Q: What does PET-OMat-S (machine-learned potential) give for orthorhombic Ba<sub>3</sub>Pb<sub>2</sub>Ge<sub>2</sub> (barium lead germanide) (space group Immm)?
A: The bulk modulus is 28 GPa.

Q: What does PET-OMat-S (machine-learned potential) give for tetragonal intermetallic MnCoCd<sub>2</sub> (space group P4/mmm)?
A: The bulk modulus is 91 GPa.

Q: What does MACE-MPA-0 (machine-learned potential) give for Co3Zn2B2 (space group Cmmm) (on the lattice of Co3Al2B2)?
A: The bulk modulus is 215 GPa.

Q: What does EAM (force field) give for tetragonal intermetallic Co<sub>4</sub>Ag<sub>3</sub> (space group I4/mmm)?
A: The bulk modulus is 143 GPa.

Task: estimate the GAM result for tetragonal intermetallic Sc<sub>2</sub>ZnAl (space group P4/mmm).
Answer: bulk modulus 85 GPa

Q: What does PET-OMat-S (machine-learned potential) give for rhombohedral B<sub>5</sub>P<sub>2</sub>BiSb<sub>2</sub> (space group R3m)?
A: The bulk modulus is 109 GPa.

Q: What does MACE-MPA-0 (machine-learned potential) give for monoclinic Zn<sub>2</sub>ScAl<sub>3</sub>O<sub>8</sub> (zinc scandium aluminum oxide) (space group Cm)?
A: The bulk modulus is 183 GPa.

Q: What does PET-OMAD-S (machine-learned potential) give for orthorhombic intermetallic Ta<sub>3</sub>W<sub>13</sub> (space group Amm2)?
A: The bulk modulus is 270 GPa.

Q: What does PET-OMat-S (machine-learned potential) give for orthorhombic Ru<sub>6</sub>Al<sub>5</sub>P (ruthenium aluminum phosphide) (space group Immm)?
A: The bulk modulus is 210 GPa.

Task: estimate the Stillinger-Weber (force field) result for rhombohedral CdZn<sub>3</sub>S<sub>3</sub>Te (space group R3m).
Answer: bulk modulus 74 GPa

Task: estimate the DFT-HSE06 result for rhombohedral SrCaNI (space group R3m).
Answer: bulk modulus 49 GPa

Q: What does PET-MAD-S 1.6 (machine-learned potential) give for monoclinic Sc<sub>3</sub>Ti<sub>3</sub>P<sub>2</sub>As<sub>3</sub>Sb (space group Cm)?
A: The bulk modulus is 95 GPa.